ZrTe3 [P21/m]
functional: rev-vdW-DF2
enthalpy of formation: -0.72 eV/atom

cubic LuCu₇O₁₂ [Im3̄]
functional: MACE-MPA-0 (machine-learned potential)
enthalpy of formation: -0.99 eV/atom

orthorhombic TiPt₃Al₅ [Imm2]
functional: DFT-LDA
remark: doubtful: it includes the strain energy of another functional's geometry
enthalpy of formation: -0.82 eV/atom

tetragonal Mg₂Pt₉Au [P4/mmm]
functional: HSE06 hybrid DFT
enthalpy of formation: -0.45 eV/atom

rhombohedral Au₂NiSn [R3m]
functional: rev-vdW-DF2
remark: doubtful: it includes the strain energy of another functional's geometry
enthalpy of formation: 0.00 eV/atom

BaP3 [P21/c]
functional: rMS-RPBEl
remark: doubtful: it includes the strain energy of another functional's geometry
enthalpy of formation: -0.72 eV/atom

trigonal Nb₃Co₂RuSi₃ [P3m1]
functional: SevenNet-l3i5 (machine-learned potential)
enthalpy of formation: -0.31 eV/atom

HgPb2ZnSeTe3 [Pmm2]
functional: PET-OMat-S (machine-learned potential)
enthalpy of formation: -0.26 eV/atom

Sr4Mg4SnPb3 [Pm]
functional: PET-OMAD-S (machine-learned potential)
enthalpy of formation: -0.53 eV/atom

tetragonal WPtNi₆ [P4/mmm]
functional: r²SCAN-L
remark: doubtful: it includes the strain energy of another functional's geometry
enthalpy of formation: -0.06 eV/atom

hexagonal Mo₂WN [P6₃/mmc]
functional: AM05
remark: doubtful: it includes the strain energy of another functional's geometry
enthalpy of formation: -0.03 eV/atom

orthorhombic In₅GaP₅Sb [Pmm2]
functional: SOGGA
enthalpy of formation: -0.12 eV/atom

B2Al2NP3 [P3m1]
functional: MS-B86bl
enthalpy of formation: -0.45 eV/atom

monoclinic CuFe₂Se₄ [C2/m]
functional: DFT (PBEsol)
enthalpy of formation: -0.25 eV/atom

monoclinic NiAg₄Cu₃ [C2/m]
functional: SevenNet-0 (machine-learned potential)
enthalpy of formation: 0.16 eV/atom

GdSH [P-6m2]
functional: HSE06 hybrid DFT
remark: doubtful: it includes the strain energy of another functional's geometry
enthalpy of formation: -1.66 eV/atom

Sc6TeO4 [C2/m]
functional: MACE-MPA-0 (machine-learned potential)
enthalpy of formation: -2.24 eV/atom

TiAu3 [Pmmn]
functional: DFT-LDA
remark: doubtful: it includes the strain energy of another functional's geometry
enthalpy of formation: -0.36 eV/atom

orthorhombic Cs₃VO₄ [Imm2]
functional: HSE06 hybrid DFT
enthalpy of formation: -2.20 eV/atom

trigonal Cu₂UF₆ [P321]
functional: r2SCAN meta-GGA
enthalpy of formation: -2.64 eV/atom

TaNb2C [Cmmm]
functional: DFT-LDA
remark: doubtful: it includes the strain energy of another functional's geometry
enthalpy of formation: -0.31 eV/atom

trigonal CsPbInCl₆ [P312]
functional: PBEsol+D3(BJ)
remark: doubtful: it includes the strain energy of another functional's geometry
enthalpy of formation: -1.45 eV/atom

Ti5CuNi2 [P42/mmc]
functional: r²SCAN+rVV10
enthalpy of formation: -0.12 eV/atom

orthorhombic Pb₂CdSnSe₄ [Cmmm]
functional: rSCAN
remark: doubtful: it includes the strain energy of another functional's geometry
enthalpy of formation: -0.56 eV/atom